Simulation summary

PdIn2SiSe6 [P-3m1]
functional: r2SCAN+rVV10
density: 5.67 g/cm³
energy above competing phases: 162 meV/atom
cohesive energy: 3.48 eV/atom
states at Fermi level: 0.31 per eV per atom

monoclinic BiGaTiS5 [P21/m, No. 11]
functional: r2SCAN+rVV10
density: 4.54 g/cm³
energy above competing phases: 42 meV/atom
cohesive energy: 4.16 eV/atom

V2WO7 [P-1]
functional: r2SCAN+U+rVV10
density: 6.10 g/cm³
energy above competing phases: 49 meV/atom
measured: V2WO7 (monoclinic, C2): density = 5.41 g/cm³ (directly measured, not X-ray)

monoclinic Mg3Au2Al5 [C2/m, No. 12]
functional: r²SCAN
density: 5.51 g/cm³
energy above competing phases: 20 meV/atom

monoclinic Ta2CuB2 [C2/m, No. 12]
functional: r²SCAN
density: 13.18 g/cm³
energy above competing phases: 34 meV/atom
cohesive energy: 7.11 eV/atom
states at Fermi level: 0.22 per eV per atom

rhombohedral MnTiTe2 [R-3m, No. 166]
functional: r²SCAN
density: 6.01 g/cm³
energy above competing phases: 145 meV/atom
cohesive energy: 3.68 eV/atom

monoclinic C36N2S5 [C2, No. 5]
functional: r2SCAN+rVV10
density: 2.22 g/cm³
energy above competing phases: 71 meV/atom
cohesive energy: 6.97 eV/atom

rhombohedral LiBeTiF7 [R3, No. 146]
functional: r2SCAN+U
density: 2.15 g/cm³

monoclinic AlBSF4 [P21/c, No. 14]
functional: r2SCAN+rVV10
density: 2.55 g/cm³
energy above competing phases: 60 meV/atom
cohesive energy: 5.25 eV/atom

orthorhombic TaIrSi [Pnma, No. 62]
functional: r²SCAN
density: 15.15 g/cm³
energy above competing phases: -172 meV/atom
cohesive energy: 7.43 eV/atom
states at Fermi level: 0.17 per eV per atom

tetragonal KMn4As3 [P4/mmm, No. 123]
functional: r2SCAN+rVV10
density: 4.68 g/cm³
cohesive energy: 3.55 eV/atom

tetragonal YSi5 [I4/mmm, No. 139]
functional: r²SCAN
density: 3.47 g/cm³
energy above competing phases: 250 meV/atom
cohesive energy: 4.65 eV/atom
states at Fermi level: 0.44 per eV per atom

monoclinic Cu5MgO8 [P21/c, No. 14]
functional: r²SCAN
density: 5.50 g/cm³
energy above competing phases: 15 meV/atom
cohesive energy: 4.10 eV/atom

orthorhombic NbInSn [Fdd2, No. 43]
functional: r²SCAN
density: 8.69 g/cm³
energy above competing phases: 89 meV/atom
cohesive energy: 4.08 eV/atom
states at Fermi level: 0.37 per eV per atom

monoclinic GaRhF6 [P21/c, No. 14]
functional: r²SCAN
density: 5.13 g/cm³
energy above competing phases: 2 meV/atom
cohesive energy: 4.05 eV/atom

trigonal MnTi2Se6 [P-31m, No. 162]
functional: rev-vdW-DF2
density: 5.42 g/cm³
energy above competing phases: 18 meV/atom
states at Fermi level: 0.29 per eV per atom